Calculated properties

| compound | symmetry | case | functional | remark | result |
|---|---|---|---|---|---|
| W-N cleavage by aqueous OH⁻ etchant on surface-oxidized W nitride (surface cluster model WO2(OH)-NHWO2OH) | - | 3 further explicit waters, etchant at 1 mol/L, hydrolysis | LC-ωPBE-D3(BJ)/SMD//B3LYP-D4 | this method missed its lab check; the change with temperature is unreliable; the metal has fewer neighbors than in many solids, so may react far more easily than its film; the metal may hold too few waters; ωB97M-V's barriers on metals are below measured ones; forms with a further bridge, which can be much lower, were left out | log10 of the Eyring rate constant per bond (s⁻¹) at 80 °C and 1 M etchant 10.8 |
| α-alumina | R-3c | Co_Al defect, net spin 3 μB at charge -1 and 2 μB at charge -2 | HSE06 | such energies were too low in their lab check | Eem for electron capture at q = -1 (vertical, if radiative) 0.27 eV; optical ionization energy (vertical) for electron detrapping from charge -2 2.50 eV; Eem for hole capture at q = -2 (vertical, if radiative) 5.62 eV; optical ionization energy (vertical) for hole detrapping from charge -1 7.84 eV |
| aqueous-phase hydrolysis of the Sn-O linkage by H3O⁺ in the Sn(OH)3-OSn(OH)3 cluster representing SnO2 | - | 6 further explicit waters, etchant at 1 mol/L, hydrolysis | ωB97M-V/SMD//B3LYP-D4 | this method missed its lab check; the metal has fewer neighbors than in many solids, so may react far more easily than its film; the metal may hold too few waters; ωB97M-V's barriers on metals are below measured ones; forms with a further bridge, which can be much lower, were left out | gas-phase electronic contribution to ΔG‡ at 25 °C 119.4 kJ mol⁻¹; ΔZPE‡ at 25 °C -7.2 kJ mol⁻¹; thermal enthalpy contribution to the Gibbs free energy of activation at 25 °C -3.0 kJ mol⁻¹; entropic contribution (−TΔS‡) to the Gibbs free energy of activation at 25 °C 5.3 kJ mol⁻¹ |
| reduced-density amorphous InGaZnO4 (ρ = 5.24 g cm⁻³) | - | O atom (bonded to 1 In, 1 Ga and 1 Zn; 2.86 Å from the defect) at an O vacancy with one H 4.2 Å away (charge -1; as H on metal; the missing O was bonded to 2 In and 1 Zn; the metals nearest to the vacant site are In at 1.6 Å, In at 1.8 Å, Zn at 2.2 Å, Zn at 2.6 Å and In at 3.4 Å) | LAK on r2SCAN geometries | such values missed their lab check; a learned potential made the glass; metals trap two of the electrons, and in HSE06 such forms are almost never as stable as charge +1 | NQCC C_Q for ¹⁷O 4.46 MHz |
| vapor-phase conversion of GeCl4 and GeH3 into GeCl3 and GeH3Cl by an abstraction mechanism | - | - | PW6B95-D3(BJ)//ωB97X-D3(BJ) | - | enthalpy of reaction at 298 K -36.3 kJ mol⁻¹ |
| substitutional nitrogen (N_O) near the interface in an amorphous Al2O3-on-InGaZn4O7 stack, both layers amorphous | - | 0.3 Å into the amorphous Al2O3 from interface 1, at a site bonded to 1 Al + 1 Ga + 2 Zn | HSE06 | one site in one model; a metastable level; includes a wider rearrangement of the stack; this method missed its lab check; includes rebonding | charge transition level above the a-InGaZn4O7 VBM for 0 → -1, at the fixed geometry of the initial charge state 2.71 eV; ionic relaxation energy in charge state -1 after a vertical transition from charge state 0 1.49 eV; charge transition level above the a-InGaZn4O7 VBM for -1 → 0, at the fixed geometry of the initial charge state 0.16 eV; ionic relaxation energy in charge state 0 after a vertical transition from charge state -1 1.06 eV; mass-weighted structural difference between the equilibrium geometries in charge states 0 and -1 13.3 amu^½ Å |
| non-crystalline In–Ga–Zn oxide with [In]:[Ga]:[Zn] = 1:4:1 | - | O atom (bonded to 2 In, 1 Ga and 1 Zn; 1.97 Å from the defect) at an O vacancy (charge +2; the missing O was bonded to 2 Ga and 1 Zn; nearest metals Zn at 2.0 Å, Ga at 2.4 Å, Ga at 3.0 Å, Zn at 3.5 Å and In at 3.6 Å) | HSE06 on r2SCAN geometries | such values missed their lab check; a learned potential made the glass | NQCC C_Q for ¹⁷O 3.93 MHz |
| clean Ru(0001) | - | band of the symmetric Ru-Ti stretch of Ti bonded to two Cl and four Ru (mixed with the symmetric Ti-Cl stretch of Cl bonded to Ru and Ti; one mode per cell) at the reacting site before the step TiCl2* → TiCl* + Cl* (earlier: TiCl4 dissociates at its bond to Cl, then the fragment gives Cl to the face), 1.0 nm² cell | PBEsol | - | mean length of the bonds involved in the stretch 2.424 Å |
| periclase (magnesium oxide) | - | B_Mg–Sc_Mg complex, charge -1, spin 1/2, about Cs symmetry, nucleus: Sc with 6 O at 2.05 to 2.41 Å and 1 B at 2.38 Å, part of the defect, 2.38 Å from the atom with the most spin | PBEsol on HSE06 geometries | - | atomic spin population (Voronoi partitioning) 0.157 electrons |
| amorphous Al2O3 on amorphous InGa3Zn2O8 | - | Zn atom (bonded to 4 O at 2.00 to 2.05 Å; bonded to the added O; 5.9 Å into the amorphous InGa3Zn2O8 from the interface) at interstitial O (charge -2; 6.5 Å into the amorphous InGa3Zn2O8 from the interface) in a stack | HSE06 ΔSCF | atoms' shifts narrowly missed their lab check; one small model of the interface; includes a wider rearrangement of the stack; atoms move off their sites | Zn 2p BE shift vs. the same atom without the defect -0.39 eV |
| monoclinic hafnium oxide | - | Fe_i defect, in its lowest form at each charge | DD-r2SCAN | not checked against measurements | (+2/+1) charge transition level above the VBM 4.08 eV; d(ET − EV)/dp, +2/+1 level 4 meV/GPa; pressure dependence of the (+2/+1) level depth below EC, d(EC − ET)/dP 4 meV/GPa |
| AlH(CH3)2 adsorbed on Al/Rh-terminated RhAl(110) precovered with 15.8 Rh per nm² | - | 1.01 nm² cell | optB88-vdW//rev-vdW-DF2 | the same calculation in rev-vdW-DF2 missed its lab check on clean surfaces; a bond is so stretched that an adsorbate may be little more than its pieces; a pose with a barely broken bond is lower; an adsorbed state may be short-lived; it may split as it lands | Ead (negative = bound) -3.12 eV; adsorption energy difference from the bare surface (positive if weaker) -0.76 eV |
| hexagonal gallium nitride | - | As_N–Mn_Ga complex, charge +1, spin 3/2, about Cs symmetry, nucleus: Mn with 3 N at 1.89 to 1.90 Å and 1 As at 2.28 Å, part of the defect and with the most spin | DD-PBE0 on HSE06 geometries | transition-metal guests' couplings missed their lab check; the orbital term is left out, and may be large | isotropic hyperfine constant a of ⁵⁵Mn -69.2 MHz; dipolar part T of the ⁵⁵Mn hyperfine interaction (A∥ = a_iso + 2T) -7.40 MHz |
| 2H-molybdenum ditelluride | - | Cu_Mo defect | r2SCAN+rVV10 | this charge state isn't settled | r_min(Cu–Te), charge state q = +2 2.64 Å; Cu displacement from the ideal lattice site, charge state +2 0.05 Å; r_min(Cu–Te), charge state q = +1 2.63 Å; Cu displacement from the ideal lattice site, charge state +1 0.04 Å; r_min(Cu–Te), charge state q = -1 2.60 Å; Cu displacement from the ideal lattice site, charge state -1 0.09 Å |
| the gas-phase ligand exchange Ti(N(CH3)2)3Cp + SiH2Cl2 → Ti(N(CH3)2)2CpCl + SiH2ClN(CH3)2 | - | - | transition-state theory with Eckart tunneling on PBE0-D3(BJ)//ωB97X-D3(BJ) | not checked against measurements | log₁₀ of the second-order rate constant (cm³ molecule⁻¹ s⁻¹) in the infinite-pressure limit at 100 °C -21.3; log₁₀ of the second-order rate constant (cm³ molecule⁻¹ s⁻¹) in the infinite-pressure limit at 200 °C -20.5; log₁₀ of the second-order rate constant (cm³ molecule⁻¹ s⁻¹) in the infinite-pressure limit at 300 °C -20.0; log₁₀ of the second-order rate constant (cm³ molecule⁻¹ s⁻¹) in the infinite-pressure limit at 400 °C -19.6 |
| a shorted capacitor of wurtzite Al0.67Sc0.33N (0001) between Mo(110) electrodes | - | 8 cation planes thick, ordered alloy with zigzag chains of the rarer cation, bcc Mo strained to fit the film, abrupt single-domain model, with Pt in place of the metal of the electrode's first plane at its top interface, polarized toward the top interface, planes counted from the interface that the polarization points away from | r2SCAN+rVV10 | not checked against measurements; an electrode reconstructed | out-of-plane polar off-centering of cations relative to anions in cation plane 1 0.55 Å; out-of-plane polar off-centering of cations relative to anions in cation plane 2 0.52 Å; out-of-plane polar off-centering of cations relative to anions in cation plane 3 0.52 Å; out-of-plane polar off-centering of cations relative to anions in cation plane 4 0.53 Å; out-of-plane polar off-centering of cations relative to anions in cation plane 5 0.52 Å; out-of-plane polar off-centering of cations relative to anions in cation plane 6 0.52 Å |
| surface reaction CHC(O)CO_ads → CHC(C)O_ads + O_ads on single-crystal Ir(100) | - | - | optB88-vdW//rev-vdW-DF2 | not checked against measurements | reaction energy with each species adsorbed separately -0.06 eV |
| F_O in amorphous In-Ga-Zn-O (In:Ga:Zn = 1:3:2) | - | - | r²SCAN | a learned potential made the glass; not checked against measurements | standard deviation over sites of the Fermi level, counted upwards from the conduction band minimum, at which the ion takes two electrons and parts into a neutral O vacancy and a distant ion (charge +1) 0.20 eV |
| SiH2CH3 adsorbed on Si-terminated tetragonal MoSi2(112) precovered with 3.6 (Cp) per nm² | - | 1.65 nm² cell | r2SCAN+rVV10//rev-vdW-DF2 | the same calculation in rev-vdW-DF2 missed its lab check on clean surfaces; the layer rearranges into a higher form than its reference, and a lower one may exist; the search may have missed a lower arrangement of the layer | formation energy referenced to gas-phase CH4, SiH4 and H2 -0.01 eV |
| (101) surface of α-cristobalite SiO2 with 4.9 Q³ silanols/nm² | - | band of the Zn-C stretch of CH2 bonded to C and Zn (one mode per cell) at the reacting site after the step O-SiMe3* + ZnEt2 → O-ZnEt* + SiMe3Et (earlier: SiMe3(NMe2) binds at O-H and loses NMe2 as HNMe2), 1.6 nm² cell | rev-vdW-DF2 | the product may have lower forms | mean length of the bonds involved in the stretch 1.935 Å |
| free-standing slab model of the anatase (I41/amd) TiO2 (101) surface containing 6 cation layers | - | 2×1 cell, bare, doped with 1 Sr for Ti and 1 O vacancy per 39 Å² cell, dopants in the second cation layer | one-shot HSE06 on r2SCAN+rVV10 orbitals and geometries | not checked against measurements; the k-mesh can miss a band edge | ionization energy of the surface near the dopants 8.68 eV; ionization energy (IE) on the side opposite the dopants 8.40 eV |
| Be+Ti co-substituted AlN in the zinc blende structure (cation site fractions: Be 4.17%, Ti 4.17%) | - | stress-free, one quasi-random Al44Be2Ti2N48 cell | r²SCAN | not checked against measurements | energy above the wurtzite phase 57.9 meV per formula unit |
| amorphous phase of GeSe2 | - | reaction Se-Se + HCl → Se-Cl + H-Se of one molecule with one Se-Se bond, at one 2.34 Å bond picked for a low transition state and for a low product, with the attacked Se bonded to 1 Se and 1 Ge, and the leaving Se to 1 Se and 1 Ge at an angle of 101° to the bond | r2SCAN+rVV10 | barely checked against measurements; a learned potential made the glass; other bonds change too; probably about 0.2 eV too low, to judge by coupled cluster on molecules; the highest of 2 saddles; the attacked bond doesn't fully break | barrier to reaction from the molecule's energetically most favourable state beside the bond 1.40 eV |
| CO adsorbed on bare TaC(100) | - | coverage 0.78 per nm², intact | r2SCAN+rVV10 | - | shortest C-Ta bond length between adsorbate and surface 2.15 Å; maximum change in C–O bond length upon adsorption 0.016 Å |